compound & functional & remark & shortest bond from adsorbate Ta to surface N [Å] & shortest bond from adsorbate Ta to surface Ta [Å] & shortest bond from adsorbate Cl to surface Ta [Å] & shortest bond from adsorbate N to surface Ta [Å] & longest Ta-Cl bond length within the adsorbate [Å] & Cl-H bond length within the adsorbate [Å] \\
\hline
Ta(HCl)NCl$_{3}$ adsorbed on (10-11)-oriented ε-TaN terminated by nitrogen atoms & rev-vdW-DF2 & some starts fell apart, so it may be short-lived & 2.05 & 2.90 & 2.50 & 2.06 & 2.70 & 1.36 \\